Formula; Symmetry; Method; Theoretical direct band gap with SOC [eV]
O9 P3 Sn1; P312, #149; r²SCAN; 3.80
CsK2Sb2Br9; P-3m1; r2SCAN+rVV10; 1.83
RaCl2·2H2O; P21/c; r²SCAN; 5.73
H2 I1 S2 Y1; P21/m, #11; r2SCAN+rVV10; 2.31
O8 P1 Rb1 Sb2; C2/c, #15; r²SCAN; 3.28
Cl6 Ga1 Tl5; C2/m, #12; r2SCAN+rVV10; 2.10
F13 Hf2 Rb5; C2/m, #12; r²SCAN; 7.06
Cl1 Te1; C2/m, #12; r2SCAN+rVV10; 1.08
Ag2 Cl8 Na1 Sb1; P-1, #2; r2SCAN+rVV10; 0.85
IrSF; P3m1; r2SCAN+rVV10; 1.74
Bi1 Cu1 O6 Sr2; C2/m, #12; r²SCAN; 1.42
Ba4Sb4Se11; Pnnm; r2SCAN+rVV10; 1.29
Br3 Cl1 I1 Nb1; P-1, #2; r2SCAN+rVV10; 1.60
Ag2 F8 Hg1 Sn1; P2/m, #10; r²SCAN; 1.12
Au1 Hg1 Na1 Se2; Pccm, #49; r2SCAN+rVV10; 1.72
Ca2Ga2Sn2O9; Pbcn; r²SCAN; 3.18
As1 Au1 Rb2; Cmcm, #63; r2SCAN+rVV10; 1.12
K2 Pb2 S1 Se2; C2/m, #12; r2SCAN+rVV10; 0.95
Al1 Hg2 Li1 S4; I-4, #82; r²SCAN; 1.85
Bi3 Cl4 La1 O4; Amm2, #38; r²SCAN; 2.71
O6 Pb1 Pd1 U1; P-31c, #163; r²SCAN; 1.41
K10 Po4 Se1; I4/m, #87; r2SCAN+rVV10; 1.54
Ag2TeF6; P42/mnm; r²SCAN; 3.21
Pd2 Sb2 Sc1 Y1; Pm, #6; r²SCAN; 0.24